## Hf₆NiSe₂ (hafnium nickel selenide) [P31m, trigonal], point defect Niᵢ⁰, 27 atoms/cell
PBEsol+DMFT results
largest long-lived d-shell local moment in the paramagnetic state: 0.054 μ_B
largest unscreened (instantaneous) d-shell local moment: 1.073 μ_B

## TaW₃Se₈ (tantalum tungsten selenide) [Pmm2, orthorhombic]
GFN1-xTB (tight binding) results
DOS within ~0.4 eV of EF: 0.352 states/eV per atom

## Au-Cu-Sn-Bi compound AuCuSnBi [P3m1, trigonal], (112̄0) facet, 8.7 Å thick layer
r2SCAN results
DOS within ~0.2 eV of EF: 0.423 states/eV per atom

## Mn2AlO6 [P-31m], (10-10) surface, 16.3 Å film
optPBE-vdW results
remark: doubtful: it includes the strain energy of another functional's geometry
surface energy: 1.9 J/m²

## Ti₆Ga₂C (titanium gallium carbide) [Fm3̄m, cubic]
SevenNet-l3i5 (machine-learned potential) results
formation energy per atom: -0.5 eV per atom

## Pb₇S₃Se₃Te [P1, triclinic]
r2SCAN+SOC results
calculated electronic gap between occupied and empty levels: 0.177 eV

## GeSi₉C₂ [Pmm2, orthorhombic], point defect P(Si) (site 2 of 9), 1 in every 36 substituted
r2SCAN results
DOS within ~0.4 eV of EF: 0.114 states/eV per atom

## Ba-Pt-In compound BaPt₄In₆ [I4̄2m, tetragonal], (001) facet, 5.0 Å thick layer
optB88-vdW results
remark: doubtful: it includes the strain energy of another functional's geometry
surface energy: 1.0 J/m²

## RhNi₂Te₆ (rhodium nickel telluride) [P3̄1m, trigonal], (101̄0) facet, 11.6 Å thick layer
PET-OMat-S (machine-learned potential) results
surface energy: 0.6 J/m²

## BaZn₂Sb₂ (barium zinc antimonide) [P3̄m1, trigonal], (101̄1) facet, 10.5 Å thick layer
MGGAC results
EA: 3.2 eV

## Zn₄O₃S [I4̄2m, tetragonal], (100) facet, 9.6 Å thick layer
PBEsol results
IP: 4.9 eV

## LaSe₂ (lanthanum diselenide) [Immm, orthorhombic], (100) facet, 8.6 Å thick layer
LDA results
IP: 4.8 eV

## InSn₂Te₄ (indium tin telluride) [I4̄2d, tetragonal], (110) facet, 3.7 Å thick layer
MS-PBEl results
remark: doubtful: it includes the strain energy of another functional's geometry
surface energy: 0.2 J/m²

## akimotoite (magnesium metasilicate) [R3̄, rhombohedral], point defect As(Mg), 1 in every 8 substituted
r2SCAN+rVV10 results
energy of substitution: 9.3 eV

## zircon-type LuCrO₄, point defect V(Cr)⁰, 36 atoms/cell
PBEsol results
DOS within ~0.4 eV of EF: 0.383 states/eV per atom
net spin magnetic moment per cell: 0.018 μ_B
largest single-site spin moment (m_max): 0.182 μ_B

## Ti₈ZnSb₂ (titanium zinc antimonide) [C2/m, monoclinic], (001) facet, 12.7 Å thick layer
r2SCAN+rVV10 results
surface energy: 1.7 J/m²

## MoSi2-type Ti2Pd [I4/mmm], (101) surface, 11.8 Å film
AM05 results
DOS within ~0.2 eV of EF: 1.020 states/eV per atom

## Y-Co-Ga compound YCo₂Ga₂ [P4/nmm, tetragonal], (100) facet, 4.0 Å thick layer
HSE06 results
remark: doubtful: it includes the strain energy of another functional's geometry
surface energy: 1.3 J/m²

## ScAg₂Sb (scandium silver antimonide) [P4/mmm, tetragonal], point defect Ag(Sc)⁰, 32 atoms/cell
r2SCAN results
DOS within ~0.4 eV of EF: 0.341 states/eV per atom

## Ta-Cu-Al compound TaCuAl₆ [P4/mmm, tetragonal], point defect V(Al)⁰ (next to 8 Al and 4 Cu), 32 atoms/cell
HSE06 results
DOS within ~0.4 eV of EF: 0.402 states/eV per atom

## Fe-Co-Ga compound Fe₅Co₆Ga [Immm, orthorhombic]
PBEsol results
DOS within ~0.4 eV of EF: 0.764 states/eV per atom
spin polarization near EF: -54.36 %
largest single-site spin moment (m_max): 2.789 μ_B

## Pb₆S₂SeTe₃ [C2, monoclinic], point defect V(Te)⁰ (site 1 of 3), 36 atoms/cell
vdW-DF2 results
calculated widest DOS gap near the Fermi level EF: 0.314 eV
calculated electronic gap between occupied and empty levels: 0.314 eV

## NbS [P-6m2]
r2SCAN results
a-axis length: 3.300 Å
c: 3.314 Å
observed: a = 3.32, c = 3.23 Å (WC type, S-poor, in equilibrium with Nb, X-ray powder diffraction)

## Mg-Zr-Pd-Cu compound MgZrPdCu [F4̄3m, cubic]
mBEEF results
remark: doubtful: it includes the strain energy of another functional's geometry
formation energy per atom: -0.5 eV per atom